Calculated properties

AlGa$_3$PSb$_3$ [P3m1] by r2SCAN → energy of formation -0.28 eV/atom
TiTaIr2 [P4/mmm] by PBEsol → energy of formation -0.72 eV/atom
Cd3Hg2S4Se [I-4m2] by PBEsol → energy of formation -0.46 eV/atom
Bi$_2$CaO$_6$ [P-31m] by PBEsol → energy of formation -1.41 eV/atom
Sn$_4$AgNi$_2$ [R-3m] by BEEF-vdW (remark: doubtful: it includes the strain energy of another functional's geometry) → energy of formation -0.09 eV/atom
Zr3W3N4 [C2] by r2SCAN → energy of formation -0.85 eV/atom
InPd$_2$RuMg$_3$Ge$_2$ [Amm2] by HSE06 → energy of formation -0.52 eV/atom
Fe$_4$Cs$_2$Sb$_3$P [Amm2] by AM05 (remark: doubtful: it includes the strain energy of another functional's geometry) → energy of formation -0.11 eV/atom
GdTe$_2$ [P4/nmm] by MACE-MPA-0 (machine-learned potential) → energy of formation -1.26 eV/atom
Ru$_2$Cr [P6$_3$/mmc] by PBEsol → energy of formation 0.07 eV/atom
AgYTe$_2$ [P-42$_1$m] by BEEF-vdW → energy of formation -0.93 eV/atom
HgCd$_4$Te$_5$ [I-4m2] by MACE-MPA-0 (machine-learned potential) → energy of formation -0.43 eV/atom